* tetragonal CaTaGe in P4/nmm: optB88-vdW (remark: doubtful: it includes the strain energy of another functional's geometry) E$_{form}$ -0.47 eV/atom
* orthorhombic ScY$_2$N$_3$ in Immm: r²SCANh calculated band-gap energy 1.07 eV
* tetragonal Sc$_2$TeSe$_3$ in P$\bar{4}$m2: DFT-HSE06 (remark: doubtful: it includes the strain energy of another functional's geometry) E$_{form}$ -1.28 eV/atom
* rhombohedral Cd$_2$Zn$_4$S$_5$Se in R3m: DFT-HSE06 volumetric mass density 4.509 g/cm^3, mean nearest-neighbour distance 2.383 Å, cell length a 3.969 Å, cell parameter along the c axis 58.77 Å, ⟨d$_{NN}$⟩ (Cd site, 4-fold coordination) 2.522 Å
* LaIrAs in I41md, -1% biaxial strain in the (100) plane: MN15-L calculated band-gap energy 0.00 eV; vs experiment: unstrained LaIrAs (I41md): band gap 0 eV (a metal, no gap)
* Ga4TeSeS2 in Cm, #8, (100) biaxial strain, ε∥ = +2%, ε⊥ = 0: HSEsol calculated direct band gap 1.267 eV
* hexagonal Ti$_2$PtPdGa$_2$ in P$\bar{6}$m2: DFT-HSE06 calculated band-gap energy 0.00 eV
* orthorhombic TiFe$_2$Co$_2$Au in Imm2, -1% biaxial strain in the (001) plane: DFT-PBEsol (remark: doubtful) atomic volume 12.2 Å³ per atom
* rhombohedral C$_3$GeSi$_6$ in R3m: DFT-r2SCAN volumetric mass density 3.281 g/cm^3, mean nearest-neighbour distance 1.970 Å, cell length a 3.350 Å, cell parameter along the c axis 43.29 Å, ⟨d$_{NN}$⟩ (C site, 4-fold coordination) 1.993 Å
* ZrTaNb2 in Fm-3m: PBEsol+DMFT calculated band-gap energy 0.00 eV
* SnGeSSe in R3m: DFT-PBEsol (remark: doubtful: it relaxed to a cell whose proportions differ from the given one's by over 8%) compression modulus 50 GPa
* monoclinic zinc tungstate (ZnWO$_4$) in P2/c, -2.4% uniaxial strain along [001]: SevenNet-0 (machine-learned potential) E(ε) − E(0) 3.426 meV per atom, stress along the uniaxial loading direction (positive for tension) -3.916 GPa